Calculated properties

aluminum phosphide (F-43m), Zn substituting for Al at the P core of a 30° Shockley partial, Burgers vector 1/6⟨112⟩, line along ⟨110⟩, glide plane (111), core structure: glide set, with its core atoms paired along the line, one defect per 15.5 Å of line by r²SCAN (remark: this method missed its lab check in Si; the clean dislocation would itself be charged; includes the potential of a charged line, which depends on the cell) => E_b to the dislocation (q = -1, E_b > 0 attractive) 0.42 eV